{"compound": "amorphous InGaZnO4 cooled from the melt at 3 K/ps", "system": "Ga atom (bonded to 4 O; 3.00 Å from the defect) at an O vacancy holding one H (charge +1; as H on metal; the missing O was bonded to 1 In, 1 Ga and 2 Zn; nearest metals Zn at 1.7 Å, Zn at 1.8 Å, Ga at 2.1 Å, In at 3.0 Å and Zn at 3.2 Å)", "method": "HSE06 on r²SCAN geometries", "remark": "such values missed their lab check; a learned potential made the glass; includes a lasting rearrangement of the glass", "quadrupole coupling C_Q of ⁷¹Ga [MHz]": 16.3}